Computed values

*Al(C2H5)3I + *Cu → *Al(C2H5)2I + *Cu(C2H5) on CuAl2(101) (θ phase, Al/Cu-terminated) by harmonic transition-state theory on rev-vdW-DF2 (remark: this method missed its lab check on barriers; a bond is so stretched that an adsorbate may be little more than its pieces; a lower path, on which other bonds change too, may exist; only an estimate, as no saddle converged) -> log10(k_rev/s⁻¹) at 300 °C, per site at unit coverages 2.1
reaction Ru(EtCp)(dmpd)* → Ru(CH3C(CH2)CHC(CH2)CH2)(EtCp)* + H* on Ru(10-15) precovered with 5.9 O per nm², 1.69 nm² cell, dmpd: 2,4-dimethylpentadienyl by harmonic transition-state theory on RPBE//rev-vdW-DF2 (remark: the layer rearranges into a higher form than its reference, and a lower one may exist; the search may have missed a lower arrangement of the layer; may be too fast, as any rise to the separated fragments isn't counted) -> 200 °C forward rate constant, log10(k/s⁻¹) 2.8, 300 °C forward rate constant, log10(k/s⁻¹) 4.5, 400 °C forward rate constant, log10(k/s⁻¹) 5.7
bare AlN(10-10), F atom (in C4F3; bonded to C; F-C 1.30 Å) of reacted hexafluorobutadiene (split into 3 × F (on Al) and C4F3 (on Al and N)), coverage 1.08 per nm² by r2SCAN on r2SCAN+rVV10 geometries (remark: other products may be lower) -> ground-state q_Bader(F) -0.63 e, Bader charge on core-ionised F, counting the hole's positive charge 0.06 e, gain in QTAIM electron population of the adsorbate due to the core hole (exaggerates the charge transfer) 0.46
scission of surface-bound CHCCHCCO into surface-bound CHCCHC and CO on Rh(100) by rev-vdW-DF2 (remark: not checked against measurements) -> surface reaction energy ΔE, each adsorbate in its own cell -0.79 eV
one adsorbed cobalt atom on a dimerized Si(100)-(2×1) surface whose dimer atoms each carry a single hydrogen atom by transition-state theory on r2SCAN+rVV10 (remark: this method missed its lab check on barriers; it lies within the top layers, so is no ordinary adatom; the saddle lies beneath the surface) -> adatom hop rate per path along the easy diffusion direction at 25 °C 0.023 s⁻¹, adatom hop rate per path along the easy diffusion direction at 100 °C 19 s⁻¹, adatom hop rate per path along the easy diffusion direction at 250 °C 39000 s⁻¹, adatom hop rate per path along the easy diffusion direction at 400 °C 2.7e+06 s⁻¹
amorphous In-Ga oxide (In:Ga = 1:5), O atom (neighbours Ga at 1.82 Å (which has 5 O), Ga at 1.89 Å (5 O), Ga at 1.92 Å (5 O)), defect-free, quenched sample 7, 1 eV broadening, energy scale calibrated to ZnO's measured peak by r2SCAN with half a core hole (remark: such values missed their lab check; a learned potential made the glass) -> O K-edge absorption onset at a cross section of 0.25 Mb 532.59 eV, centroid energy of the O K-edge absorption spectrum between 528 and 548 eV 540.20 eV, energy of the 1st of 3 peaks in the oxygen K-edge X-ray absorption spectrum 534.6 eV, O K-edge absorption peak energy (2nd of 3 peaks) 538.7 eV, hν at O K-edge XAS peak 3 of 3 541.8 eV
silanol-terminated SiO2(101) in the α-cristobalite structure, α_OH = 4.9 OH/nm² (single silanols only), reaction O-SiH2Me* + O3 → O-SiHMe(OOOH)* (oxidant's insertion; following O-H* + SiH3Me → O-SiH2Me* + H2; the grafted Si is bonded to one O of the surface), A = 1.63 nm² per surface cell by transition-state theory on rev-vdW-DF2//r2SCAN+rVV10 (remark: not checked against measurements; its electronic state is in doubt; one determinant describes ozone poorly) -> log10 of the rate constant in s⁻¹ from the adsorbed state at 300 °C 10.3, log10 of the rate constant in s⁻¹ from the adsorbed state at 400 °C 10.4
amorphous multicomponent oxide with In, Ga and Zn cations in a mole ratio of 2:1:3, O atom (bonded to 2 In and 1 Ga; 2.42 Å from the defect) at an O vacancy with two H 3.6 and 3.9 Å away (charge +2; as one H on metal and a hydroxyl; the missing O was bonded to 1 In and 3 Zn; the metals nearest to the vacant site are Zn at 1.7 Å, Zn at 2.2 Å, Zn at 2.2 Å, In at 2.5 Å and Zn at 3.0 Å) by HSE06 on r2SCAN geometries (remark: such values missed their lab check; a learned potential made the glass) -> C_Q (e²qQ/h) of ¹⁷O 5.14 MHz
Cd-doped wurtzite ZnS with Cd on 4.17% of cation sites, relaxed lattice parameters and positions (zero stress), one Zn46Cd2S48 SQS, no configurational averaging by r2SCAN (remark: not checked against measurements) -> lattice constant a 3.821 Å, unit-cell edge c 6.270 Å
hydroxylated (0001)-oriented α-Al2O3 slab with 5.1 singly coordinated and 5.1 bridging OH groups per nm², Si atom (in ClH2Si; bonded to 2 H and Cl, and to O of the surface) of reacted SiH2Cl2 (split into ClH3OSi (with OH from the slab, with no bond to the surface) and Cl (on Al)), coverage 0.73 × 10¹⁴ cm⁻² by r2SCAN ΔSCF on r2SCAN+rVV10 geometries (remark: its lab check passed, but had no case like this; other products may be lower) -> BE(Si 2p3/2) relative to E_vac of the surface prior to adsorption (single-line experimental calibration) 107.45 eV
perovskite BaTiO3 with 1 W for Ti and 1 Ba vacancy in 8 formula units, lowest arrangement found, stress-free, space group R3m, pseudocubic axes a ≤ b ≤ c by PBEsol on r2SCAN+rVV10 geometries (remark: not checked against measurements) -> site-averaged aa component of the W Born effective charge tensor 8.74 e, average Born dynamical charge of W along b 8.74 e, average Born effective charge of W along the c axis 8.74 e, site-averaged aa component of the O Born effective charge tensor -3.02 e, average Born dynamical charge of O along b -3.02 e, average Born effective charge of O along the c axis -3.02 e
one cobalt atom adsorbed on a 1T-phase PtS2 monolayer by PBEsol (remark: the same calculation in r2SCAN+rVV10 missed its lab check on barriers) -> minimum activation energy for surface diffusion by hopping 0.338 eV
cubic zinc(II) sulfide, hydrogen interstitial defect adjacent to a hydrogen interstitial defect, charge 0, D2d symmetry, local vibrational mode: the highest of 4, mainly a stretch of H-H by r2SCAN -> Δω_harm (H → D at both defect H atoms) -1247.2 cm⁻¹, harmonic frequency ratio r = ω(H,H)/ω(D,D) for the doubly deuterated defect 1.414
amorphous multicomponent oxide with In, Ga and Zn cations in a mole ratio of 1:4:1, O atom (of a hydroxyl; neighbours Zn at 2.01 Å (which has 4 O), In at 2.27 Å (5 O), In at 2.62 Å (7 O); H at 0.970 Å; 0.97 Å from the defect) at interstitial H (charge +1; as a hydroxyl; nearest metals Zn at 2.4 Å, In at 2.7 Å, In at 2.8 Å, Zn at 2.9 Å and Ga at 3.2 Å) by HSE06 on r2SCAN geometries (remark: such values missed their lab check; a learned potential made the glass) -> C_Q (e²qQ/h) of ¹⁷O -6.07 MHz, quadrupolar asymmetry parameter η_Q 0.11
gas-phase reaction [RhCl(PF3)2]2 → 2 RhCl(PF3)2 by r2SCAN-D4//PBE0-D3(BJ) (remark: not checked against measurements) -> enthalpy change of dissociation at 298 K 237.7 kJ/mol
cubic yttrium(III) oxide (Ia-3, #206), hydrogen interstitial defect adjacent to a fluorine dopant on an oxygen site, charge 0, C1 symmetry, local vibrational mode: the 3rd highest of 3 by HSE06 at r2SCAN's lattice -> harmonic mode frequency ω (80-site supercell, Brillouin zone sampled at one point) 972 cm⁻¹